Computed values

HSE06 ΔSCF on r2SCAN+rVV10 geometries run on SiO₂(101) (α-cristobalite, single SiOH: 4.9 nm⁻²), C atom (in C4H10Ga; bonded to 2 H, C and Ga; one of 2 alike) of the adsorbed product of the step O-H* + GaEt3 → O-GaEt2* + C2H6, adsorbate coverage of 0.61 per nm² (remark: not checked against measurements; the product may have lower forms) finished: core-level C 1s binding-energy shift (relative to C bonded to 2 H, C and Ga in gaseous GaEt3) = -0.36 eV
r2SCAN ΔSCF on r2SCAN+rVV10 geometries run on HfO₂(1̄11) (monoclinic, hydroxylated, 2.3 terminal OH nm⁻² + 2.3 bridging OH nm⁻²), C atom (bonded to 2 H and 2 C; one of 2 alike) of intact adsorbed trimethyl(pyrrolidino)silane, adsorbate coverage of 0.76 per nm² (remark: not checked against measurements) finished: core-level C 1s binding-energy shift (relative to C bonded to 2 H and 2 C in gaseous SiMe3(NC4H8)) = -0.38 eV, initial-state part of the C 1s shift (relative to C bonded to 2 H and 2 C in gaseous SiMe3(NC4H8)) = 0.70 eV, final-state (screening) part of the C 1s shift (relative to C bonded to 2 H and 2 C in gaseous SiMe3(NC4H8)) = -1.08 eV
r2SCAN ΔSCF on r2SCAN+rVV10 geometries run on bare a-InGaZnO₄, C atom (bonded to H, 2 C and Hf; one of 5 alike) of intact adsorbed HfCp(NMe2)3, adsorbate coverage of 0.86 per nm² (remark: not checked against measurements; one small patch, and a learned potential made the glass) finished: C 1s core-level shift (CLS) referenced to the C atom with H, 2 C and Hf neighbors in an isolated HfCp(NMe2)3 molecule = 0.85 eV, initial-state part of the C 1s shift (relative to C bonded to H, 2 C and Hf in gaseous HfCp(NMe2)3) = 1.63 eV, final-state (screening) part of the C 1s shift (relative to C bonded to H, 2 C and Hf in gaseous HfCp(NMe2)3) = -0.78 eV
PBEsol ΔSCF on r2SCAN+rVV10 geometries run on (2×2)-O_hcp/Ru(0001) at θ_O = 0.25, C atom (bonded to O and 2 C, and to Ru of the surface) of intact adsorbed hexafluoroacetylacetone (enol), adsorbate coverage of 0.99 per nm² (remark: not checked against measurements) finished: core-level C 1s binding-energy shift (relative to C bonded to O and 2 C in gaseous Hhfac, 1.23, 1.43 and 1.54 Å from its heavy neighbours, after adding the adsorbate-free surface's work function) = -3.48 eV
PBEsol ΔSCF on r2SCAN+rVV10 geometries run on hydroxylated α-Al₂O₃(0001) surface with 15.3 bridging OH groups per nm², C atom (in C7H9Ru; bonded to 3 H and C) of the adsorbed product of the step O-H* + Ru(EtCp)2 → O-Ru(EtCp)* + EtCpH, adsorbate coverage of 0.73 per nm² (remark: not checked against measurements; the product may have lower forms) finished: core-level C 1s binding-energy shift (relative to C bonded to 3 H and C in gaseous Ru(EtCp)2) = -1.11 eV
RPBE ΔSCF on r2SCAN+rVV10 geometries run on Mo(110) with one threefold-site O atom per two top-layer Mo atoms (2×1 periodicity), C atom (bonded to 2 H, C and Zn) of intact adsorbed ZnEt2, adsorbate coverage of 0.89 per nm² (remark: not checked against measurements; at best metastable, as a reacted form is lower) finished: core-level C 1s binding-energy shift (relative to C bonded to 2 H, C and Zn in gaseous ZnEt2, after adding the adsorbate-free surface's work function) = -1.44 eV
r2SCAN ΔSCF on r2SCAN+rVV10 geometries run on bare, unpassivated (100) TiN, C atom (bonded to H and 2 C, and to Ti of the surface; C-C 1.48 Å, C-surface Ti 2.26 Å) of intact adsorbed pyridine, adsorbate coverage of 0.86 per nm² (remark: not checked against measurements) finished: core-level C 1s binding-energy shift (relative to C bonded to H and 2 C in gaseous pyridine, 1.39 and 1.39 Å from its heavy neighbours, after adding the adsorbate-free surface's work function) = -4.42 eV, initial-state part of the C 1s shift (relative to C bonded to H and 2 C in gaseous pyridine, 1.39 and 1.39 Å from its heavy neighbours, after adding the adsorbate-free surface's work function) = -1.78 eV, final-state (screening) part of the C 1s shift (relative to C bonded to H and 2 C in gaseous pyridine, 1.39 and 1.39 Å from its heavy neighbours, after adding the adsorbate-free surface's work function) = -2.64 eV
PBEsol ΔSCF on r2SCAN+rVV10 geometries run on bare, unpassivated (110) NiAl, C atom (bonded to O and Co, and to Ni of the surface; one of 2 alike) of intact adsorbed CoCp(CO)2, adsorbate coverage of 1.08 per nm² (remark: not checked against measurements) finished: ΔEB(C 1s) relative to C bound to O and Co in CoCp(CO)2 gas after adding Φ of the adsorbate-free surface = -2.21 eV